DFT results

[harmonic transition-state theory on r2SCAN+rVV10//rev-vdW-DF2] reaction N2H4* + O* → NH2NH* + OH* on Ru(0001) precovered with 11.8 O per nm², A = 1.02 nm² (remark: the same calculation in rev-vdW-DF2 missed its lab check on clean surfaces' barriers; the barrier may be too low, as DFT didn't follow the whole path): common logarithm of the rate constant of the forward reaction in s⁻¹ per site, at 200 °C and unit coverages = 4.1, common logarithm of the rate constant of the forward reaction in s⁻¹ per site, at 300 °C and unit coverages = 5.6, common logarithm of the rate constant of the forward reaction in s⁻¹ per site, at 400 °C and unit coverages = 6.7, lg(k_rev/s⁻¹) at 300 °C, site-normalised, unit coverages = 2.9
[harmonic transition-state theory on rev-vdW-DF2] the reaction CH2CH* → CH2* + CH* on Ir(211) (remark: this method missed its lab check on barriers): 200 °C forward rate constant, log10(k/s⁻¹) = 0.3, 300 °C forward rate constant, log10(k/s⁻¹) = 2.5, 400 °C forward rate constant, log10(k/s⁻¹) = 4.0, lg(k_rev/s⁻¹) at 300 °C, site-normalised, unit coverages = -0.2
[harmonic transition-state theory on rev-vdW-DF2] the reaction MoCp2* + O* → Mo(Cp)* + cyclo[CH(O)CHCHCHCH]* on Mo(110) (remark: this method missed its lab check on barriers; only an estimate, as no saddle converged): common logarithm of the rate constant of the forward reaction in s⁻¹ per site, at 200 °C and unit coverages = -9.2, common logarithm of the rate constant of the forward reaction in s⁻¹ per site, at 300 °C and unit coverages = -5.3, common logarithm of the rate constant of the forward reaction in s⁻¹ per site, at 400 °C and unit coverages = -2.5, lg(k_rev/s⁻¹) at 300 °C, site-normalised, unit coverages = 9.0
[harmonic transition-state theory on rev-vdW-DF2] reaction Rh(cod)(Cp)* → Rh(Cp)* + cod* on Rh(211), cod: 1,5-cyclooctadiene (remark: this method missed its lab check on barriers; DFT didn't follow the whole path): 200 °C forward rate constant, log10(k/s⁻¹) = 8.7, 300 °C forward rate constant, log10(k/s⁻¹) = 9.5, 400 °C forward rate constant, log10(k/s⁻¹) = 10.0, lg(k_rev/s⁻¹) at 300 °C, site-normalised, unit coverages = -4.2, base-10 logarithm of the reactive sticking coefficient at 300 °C = 0.0
[harmonic transition-state theory on optB88-vdW//rev-vdW-DF2] Cl transfer from adsorbed SiH2Cl to the Si/Ti-terminated C54-TiSi2(131) surface (unit cell with a < b < c) to give SiH2* and Cl* (remark: the same calculation in rev-vdW-DF2 missed its lab check on barriers): 200 °C forward rate constant, log10(k/s⁻¹) = 12.8, 300 °C forward rate constant, log10(k/s⁻¹) = 12.8, 400 °C forward rate constant, log10(k/s⁻¹) = 12.9, lg(k_rev/s⁻¹) at 300 °C, site-normalised, unit coverages = 3.8